Calculated properties

Compound, Space group, System, Functional, Remark, Result
gas-phase dissociative ionization e⁻ + GaMe3(py) → GaMe2(py) + CH3⁺ + 2 e⁻, -, py: pyridine, PBE0-D3(BJ)//ωB97X-D3(BJ), not checked against measurements, thermochemical onset at 0 K 12.87 eV
boron nitride, F-43m, "Cu substitutional on B, charge 0, spin 1, about C2v symmetry, nucleus: N with 4 B at 1.55 to 1.57 Å, 3.98 Å from the atom with the most spin, mean of 2 alike", PBEsol on HSE06 geometries, -, isotropic part of the nitrogen-14 hyperfine tensor 2.26 MHz; axial part b of the ¹⁴N hyperfine interaction (A∥ = a_iso + 2b) 0.96 MHz; ¹⁴N nuclear quadrupole coupling constant -0.11 MHz; spin-up minus spin-down electron count in the atom's Voronoi cell 0.030 electrons
zircon-type ZrSiO4, -, "diffusion of interstitial Ge, path: the lowest for long-range travel along one line, charge 0", PBEsol, a rival form or path lies close; not checked against measurements, "pressure derivative of the migration barrier, dE_m/dP 1.1 Å3; rate of change of the diffusion barrier with equibiaxial tensile strain in the (001) plane -65 meV/%; smallest signed change in migration barrier per unit tensile strain over all orientations, uniaxial stress along [100] -44 meV/%; largest (most positive) strain coefficient of the migration energy among orientations, under uniaxial tension along [100] -17 meV/%"
ordered Hf0.5Zr0.5O2, #7, "Co substituting for Hf (Co_Hf), polar orthorhombic phase, Hf and Zr in alternate (001) planes, charge -1, spin 2, about C1 symmetry, nucleus: O with 2 Zr at 2.09 to 2.22 Å, 1 Co at 2.22 Å and 1 Hf at 2.23 Å, 2.22 Å from the atom with the most spin", DD-PBE0 on HSE06 geometries, -, isotropic part of the ¹⁷O hyperfine tensor -9.51 MHz; ¹⁷O dipolar hyperfine coupling T (A∥ = a_iso + 2T) -3.68 MHz; nuclear quadrupole coupling constant of ¹⁷O -1.78 MHz; spin-up minus spin-down electron count in the atom's Voronoi cell 0.081 electrons